Calculated properties

When the reaction IrH(CO)4* → Ir(CO)4* + H* on Ir(111) precovered with 7.8 O per nm² (1.03 nm² cell) is calculated with harmonic transition-state theory on optB88-vdW//rev-vdW-DF2 (remark: the same calculation in rev-vdW-DF2 missed its lab check on clean surfaces' barriers; the layer rearranges into a higher form than its reference, and a lower one may exist; an adsorbed state may be short-lived; may be too fast, as any rise to the separated fragments isn't counted), the log10(k1/s⁻¹), forward step, T = 200 °C is 12.6, the log10(k1/s⁻¹), forward step, T = 300 °C is 12.6 and the log10(k1/s⁻¹), forward step, T = 400 °C is 12.6.
We ran harmonic transition-state theory on RPBE//rev-vdW-DF2 on the reaction Ru(EtCp)(dmpd)* → Ru(dmpd)* + (EtCp)* on Ru(10-15) precovered with 5.9 CO per nm² (1.69 nm² cell, dmpd: 2,4-dimethylpentadienyl) (remark: no saddle was found on the path; may be too fast, as any rise to the separated fragments isn't counted; the reactant is unbound in this method, so this means little) and found that its log10(k1/s⁻¹), forward step, T = 200 °C is 13.0, its log10(k1/s⁻¹), forward step, T = 300 °C is 13.1 and its log10(k1/s⁻¹), forward step, T = 400 °C is 13.1.
We ran harmonic transition-state theory on r²SCAN+rVV10//rev-vdW-DF2 on the reaction Cu(P(CH3)3)(acac)* + H* → Cu(P(CH3)3)* + Hacac* on Al/Cu-terminated θ-CuAl2(101) (Hacac: acetylacetone (enol), acac: acetylacetonate) (remark: the same calculation in rev-vdW-DF2 missed its lab check on barriers; only an estimate, as no saddle converged) and found that its log10 of the site-normalized forward rate constant in s⁻¹ at unit coverages, 200 °C is 4.4, its log10 of the site-normalized forward rate constant in s⁻¹ at unit coverages, 300 °C is 5.9, its log10 of the site-normalized forward rate constant in s⁻¹ at unit coverages, 400 °C is 6.9 and its log10 kb (s⁻¹ per site, unit coverages) at 300 °C is 6.6.
When the dissociation of adsorbed (CH3)2NNH2 to adsorbed N(CH3)2 and NH2 on the Mo(110) surface with CH2CHCH2 preadsorbed at a coverage of 2.7 nm⁻² (surface cell area 1.12 nm²) is calculated with harmonic transition-state theory on optB88-vdW//rev-vdW-DF2 (remark: the same calculation in rev-vdW-DF2 missed its lab check on clean surfaces' barriers; the layer rearranges into a higher form than its reference, and a lower one may exist; may be too fast, as any rise to the separated fragments isn't counted), the log10(k1/s⁻¹), forward step, T = 200 °C is 10.4, the log10(k1/s⁻¹), forward step, T = 300 °C is 10.8 and the log10(k1/s⁻¹), forward step, T = 400 °C is 11.1.
We ran harmonic transition-state theory on r²SCAN+rVV10//rev-vdW-DF2 on the reaction Ru(C6H6)(chd)* → Ru(C6H6)* + chd* on Al-terminated RuAl(100) precovered with 16.1 H per nm² (1.61 nm² cell, chd: 1,3-cyclohexadiene) (remark: the same calculation in rev-vdW-DF2 missed its lab check on clean surfaces' barriers; only an estimate, as no saddle converged; may be too fast, as any rise to the separated fragments isn't counted) and found that its log10(k1/s⁻¹), forward step, T = 200 °C is -24.2, its log10(k1/s⁻¹), forward step, T = 300 °C is -17.8, its log10(k1/s⁻¹), forward step, T = 400 °C is -13.3 and its decadic logarithm of the reactive sticking coefficient at 300 °C in the absence of blocking by the layer is -19.2.
We ran harmonic transition-state theory on RPBE//rev-vdW-DF2 on the reaction RhCl(PF3)2* + B* → Rh(PF3)2* + BCl* on Rh(111) precovered with 23.5 B per nm² (1.57 nm² cell) (remark: the surface itself rearranges; a bond is so stretched that an adsorbate may be little more than its pieces; the layer rearranges into a higher form than its reference, and a lower one may exist; it may split as it lands; the layer has a lower arrangement that the search missed; the barrier may be far too high, as the path may not begin at the reactant's lowest pose; the search may have missed a lower arrangement of the layer; may be too fast, as any rise to the separated fragments isn't counted) and found that its log10 of the site-normalized forward rate constant in s⁻¹ at unit coverages, 200 °C is -4.7, its log10 of the site-normalized forward rate constant in s⁻¹ at unit coverages, 300 °C is -1.7 and its log10 of the site-normalized forward rate constant in s⁻¹ at unit coverages, 400 °C is 0.4.
We ran harmonic transition-state theory on rev-vdW-DF2 on the reaction cyclo[CH(CH3)CH2N(CH3)2SiO]* → SiOCH(CH2N(CH3)2)(CH3)* on Ni(111) (remark: this method missed its lab check on barriers; the surface itself rearranges; further bonds break past the saddle) and found that its log10(k1/s⁻¹), forward step, T = 200 °C is -13.3, its log10(k1/s⁻¹), forward step, T = 300 °C is -8.7, its log10(k1/s⁻¹), forward step, T = 400 °C is -5.6 and its common logarithm of the rate constant of the back reaction in s⁻¹ at 300 °C is -6.1.
We ran harmonic transition-state theory on optB88-vdW//rev-vdW-DF2 on the reaction Ni(tmeda)Cl2* → Ni(CH3N(CH2)CH2CH2N(CH3)CH3)Cl2* + H* on Al-terminated NiAl(100) (tmeda: tetramethylethylenediamine) (remark: the same calculation in rev-vdW-DF2 missed its lab check on barriers; the program warned about an electronic state; the barrier may be far too high, as the path may not begin at the reactant's lowest pose; it probably has a faster way to split) and found that its log10(k1/s⁻¹), forward step, T = 200 °C is -0.5, its log10(k1/s⁻¹), forward step, T = 300 °C is 2.1, its log10(k1/s⁻¹), forward step, T = 400 °C is 4.0, its log10 kb (s⁻¹ per site, unit coverages) at 300 °C is -6.7 and its log10 of the fraction of gas-phase collisions with the surface that lead to reaction at 300 °C is 0.0.
When surface reaction Ti(C6H6)2* → Ti(C6H6)* + C6H6* over Si-terminated C54-phase TiSi2(111) pre-covered by 8.8 Si atoms per square nanometre (surface cell area 1.82 nm²) is calculated with harmonic transition-state theory on optB88-vdW//rev-vdW-DF2 (remark: the same calculation in rev-vdW-DF2 missed its lab check on clean surfaces' barriers; the search may have missed a lower arrangement of the layer; DFT didn't follow the whole path; may be too fast, as any rise to the separated fragments isn't counted), the log10(k1/s⁻¹), forward step, T = 200 °C is 6.8, the log10(k1/s⁻¹), forward step, T = 300 °C is 8.2, the log10(k1/s⁻¹), forward step, T = 400 °C is 9.2 and the log10 of the fraction of gas-phase collisions with the surface that lead to reaction at 300 °C is 0.0.
We ran harmonic transition-state theory on rev-vdW-DF2 on the reaction Mo((CH3)3CN)2(N(CH3)2)2* + H* → Mo((CH3)3CN)2(N(CH3)2)* + HN(CH3)2* on Si-terminated hexagonal MoSi2(10-11) (remark: this method missed its lab check on barriers; a much lower path may exist; only an estimate, as no saddle converged) and found that its log10 of the site-normalized forward rate constant in s⁻¹ at unit coverages, 200 °C is -3.0, its log10 of the site-normalized forward rate constant in s⁻¹ at unit coverages, 300 °C is -0.2, its log10 of the site-normalized forward rate constant in s⁻¹ at unit coverages, 400 °C is 1.7 and its log10 kb (s⁻¹ per site, unit coverages) at 300 °C is -13.0.
We ran harmonic transition-state theory on rev-vdW-DF2 on cyclo[CH(CH2CH3)CH2CH2CH2CH2]* → cyclo[C(CH2CH3)CH2CH2CH2CH2]* + H* on Co/Si-terminated CoSi2(110) (remark: this method missed its lab check on barriers) and found that its log10(k1/s⁻¹), forward step, T = 200 °C is 0.2, its log10(k1/s⁻¹), forward step, T = 300 °C is 2.4, its log10(k1/s⁻¹), forward step, T = 400 °C is 3.9, its log10 kb (s⁻¹ per site, unit coverages) at 300 °C is 5.8 and its log10 of the fraction of gas-phase collisions with the surface that lead to reaction at 300 °C is -9.0.
We ran harmonic transition-state theory on r²SCAN+rVV10//rev-vdW-DF2 on the dissociation Si3H8* → SiH3SiHSiH3* + H* on the mixed Ni/Si-terminated NiSi(111) surface precovered with 1.9 dmap per nm² (1.54 nm² cell, dmap: 1-dimethylamino-2-propoxide) (remark: the same calculation in rev-vdW-DF2 missed its lab check on clean surfaces' barriers; an adsorbed state may be short-lived; it may split as it lands; the layer has a lower arrangement that the search missed) and found that its log10(k1/s⁻¹), forward step, T = 200 °C is 11.1, its log10(k1/s⁻¹), forward step, T = 300 °C is 11.2 and its log10(k1/s⁻¹), forward step, T = 400 °C is 11.2.